First-principles data

Sn<sub>2</sub>ZnMg<sub>3</sub>O<sub>8</sub> [#44], neutral O monovacancy (next to 3 Mg and 1 Sn), 28-atom cell, chemical potentials of the pure elements
functional: r2SCAN+D3(BJ)-ATM
ΔE<sub>f</sub>: 5.22 eV

InPd<sub>5</sub>Sc<sub>6</sub> [#12], neutral Pd monovacancy (site 3 of 3), 24-atom cell, chemical potentials of the pure elements
functional: PET-OMAD-S (machine-learned potential)
ΔE<sub>f</sub>: 2.23 eV

InGa2AlP4 [P3m1], neutral P-on-Al antisite, 32-atom cell, from the pure elements
functional: PBEsol
ΔE<sub>f</sub>: 2.59 eV

Pt3SeS3Te2 [P3m1], neutral S interstitial, 36-atom cell, from the pure elements
functional: SG4
remark: doubtful: it includes the strain energy of another functional's geometry
ΔE<sub>f</sub>: 0.75 eV

SnSSe [#186], neutral Sn antisite on the Se site, 24-atom cell, chemical potentials of the pure elements
functional: r2SCAN+rVV10
remark: doubtful: it includes the strain energy of another functional's geometry
ΔE<sub>f</sub>: 1.66 eV

NiTeO<sub>2</sub> [#1], neutral Ni monovacancy (site 4 of 4), 32-atom cell, chemical potentials of the pure elements
functional: rMS-RPBEl
remark: doubtful: it includes the strain energy of another functional's geometry
ΔE<sub>f</sub>: 0.42 eV

AlPd<sub>3</sub>Sr<sub>2</sub>Si<sub>4</sub> [#115], neutral Al self-interstitial, 30-atom cell, chemical potentials of the pure elements
functional: optB88-vdW
remark: doubtful: it includes the strain energy of another functional's geometry
ΔE<sub>f</sub>: 2.26 eV

RbCsC<sub>2</sub> [#62], neutral C monovacancy, 32-atom cell, chemical potentials of the pure elements
functional: r2SCAN+D3(BJ)-ATM
remark: doubtful: it includes the strain energy of another functional's geometry
ΔE<sub>f</sub>: 3.48 eV

AuMgCa<sub>2</sub> [#123], neutral Ca antisite on the Mg site, 32-atom cell, chemical potentials of the pure elements
functional: LDA
remark: doubtful: it includes the strain energy of another functional's geometry
ΔE<sub>f</sub>: 0.02 eV

VMoS<sub>3</sub>Se [#156], neutral Mo monovacancy (next to 3 S and 3 Se), 36-atom cell, chemical potentials of the pure elements
functional: HSE06+D3(BJ)
remark: doubtful: it includes the strain energy of another functional's geometry
ΔE<sub>f</sub>: 6.97 eV

ScCo4Al8 [I4/mmm], neutral Sc-on-Co antisite, 26-atom cell, from the pure elements
functional: r²SCAN
ΔE<sub>f</sub>: 2.01 eV

Ga<sub>3</sub>FeMg<sub>2</sub> [#194], neutral Ga antisite on the Fe site, 36-atom cell, chemical potentials of the pure elements
functional: SevenNet-l3i5 (machine-learned potential)
ΔE<sub>f</sub>: 0.54 eV

WTi<sub>2</sub>Si<sub>2</sub> [#127], neutral Si monovacancy, 30-atom cell, chemical potentials of the pure elements
functional: HSE06
remark: doubtful: it includes the strain energy of another functional's geometry
ΔE<sub>f</sub>: 3.41 eV

Sn<sub>3</sub>ZnIr<sub>4</sub>Sr<sub>2</sub> [#115], neutral Ir monovacancy (site 2 of 3), 30-atom cell, chemical potentials of the pure elements
functional: HSE06
remark: doubtful: it includes the strain energy of another functional's geometry
ΔE<sub>f</sub>: 1.02 eV

TaTiC [#160], neutral Ti antisite on the Ta site (site 1 of 2), 24-atom cell, chemical potentials of the pure elements
functional: HSE06
remark: doubtful: it includes the strain energy of another functional's geometry
ΔE<sub>f</sub>: -0.27 eV

SnGa<sub>3</sub>Pt<sub>4</sub>Sr<sub>2</sub> [#115], neutral Sn self-interstitial, 30-atom cell, chemical potentials of the pure elements
functional: PBEsol
remark: doubtful: a label or description may not fit the structure that was computed
ΔE<sub>f</sub>: 1.52 eV

PdN<sub>2</sub>O<sub>6</sub>, neutral O monovacancy (site 1 of 3) in a sheet, 36-atom cell, chemical potentials of the pure elements
functional: r²SCAN
ΔE<sub>f</sub>: 0.75 eV

ZrBaP<sub>2</sub> [#166], neutral interstitial Li atom, 28-atom cell, chemical potentials of the pure elements
functional: r²SCAN
ΔE<sub>f</sub>: -0.21 eV

MnCrMg<sub>6</sub>O<sub>8</sub> [#123], neutral Mg monovacancy (site 1 of 3), 32-atom cell, chemical potentials of the pure elements
functional: OFR2
remark: doubtful: it includes the strain energy of another functional's geometry
ΔE<sub>f</sub>: 1.36 eV

AuYBa<sub>2</sub>O<sub>6</sub> [#225], neutral O monovacancy, 40-atom cell, chemical potentials of the pure elements
functional: mBEEF
remark: doubtful: it includes the strain energy of another functional's geometry
ΔE<sub>f</sub>: 1.82 eV

HfTa3C2 [P63/mmc], neutral O interstitial, 48-atom cell, from the pure elements
functional: r²SCAN
ΔE<sub>f</sub>: -4.84 eV

MoTaHf<sub>2</sub>Si<sub>2</sub> [#26], neutral Ta monovacancy, 24-atom cell, chemical potentials of the pure elements
functional: r2SCAN+SOC
ΔE<sub>f</sub>: 3.45 eV

PdIrMg<sub>4</sub>Ge<sub>2</sub> [#187], neutral Ge monovacancy (next to 3 Ir), 32-atom cell, chemical potentials of the pure elements
functional: PBEsol
remark: doubtful
ΔE<sub>f</sub>: 2.60 eV

LaSc2NO2 [P-3m1], neutral N vacancy, 24-atom cell, from the pure elements
functional: HSE06
remark: doubtful: it includes the strain energy of another functional's geometry
ΔE<sub>f</sub>: 4.77 eV